DFT results

When a Si-centred dangling bond with mixed Si₂Ge back-bonding near SiO₂ on Si-strained Si₀.₅Ge₀.₅(001) (0.8 Å into the Si0.5Ge0.5 from interface 2, total charge 0, reaction: Si• + HCl → Si-Cl + H) is calculated with DFT (r2SCAN) (remark: one path at one site in one model; the released atom ends up bonded, not free; not checked against measurements), the reaction energy (final less initial state) is -0.99 eV.
We ran r²SCAN+rVV10 on Si dangling-bond defect of the Si_2O≡Si type near the interface of Al₂O₃ on Si(001) (0.6 Å into the Si from interface 1, the upper (001) face of Si against Al2O3, total charge 0, reaction: among the atoms of Si-H + HCl, a step that breaks Si-H and O-H and forms Si-Cl, Al-O and H-H) (remark: one path at one site in one model; the products have a lower arrangement; not checked against measurements) and found that its reaction energy (final less initial state) is 0.43 eV.
We ran hybrid DFT (HSE06) on an As dangling bond (back-bonded to two Ga and one In) near the Al₂O₃/In₀.₅Ga₀.₅As(110) interface (1.1 Å into the In0.5Ga0.5As from interface 2, the lower (110) face of In0.5Ga0.5As against Al2O3, total charge 0, reaction: As-H → bare As + H on a nearby anion) (remark: one path at one site in one model; an end point may not be fully relaxed; the path dips below its start; not checked against measurements) and found that its reaction energy (final less initial state) is 0.06 eV.
We ran HSE06+D3(BJ) on a dangling bond on an O atom bonded to two Hf, near the interface between amorphous HfO₂ and 1L WSe₂ (1.2 Å into the amorphous HfO2 from interface 2, total charge 0, reaction: O-H + H′2 → O-H′ + HH′) (remark: one path at one site in one model; an end point may not be fully relaxed; the path dips below its start; not checked against measurements) and found that its reaction energy (final less initial state) is 0.00 eV.
When a Si dangling bond (backed by three Si, a centre of the Pb family) near the interface of (001) silicon with a SiO₂ overlayer (0.9 Å into the Si from interface 1, total charge 0, reaction: Si-F + H2O → Si-OH + HF) is calculated with r²SCAN+rVV10 (remark: one path at one site in one model; the reactants have a lower arrangement; the products have a lower arrangement; not checked against measurements), the reaction energy (final less initial state) is 0.08 eV.
We ran DFT (r2SCAN) on oxygen vacancy (V_O) close to the interface between amorphous Al₂O₃ and amorphous SiO₂ (6.1 Å into the amorphous SiO2 from interface 1, total charge 0, reaction: among the atoms of Si-Si + a free H atom, a step that forms Si-H) (remark: one path at one site in one model; may include a change elsewhere in the stack; the start is hardly a minimum; not checked against measurements) and found that its reaction energy (final less initial state) is -3.44 eV.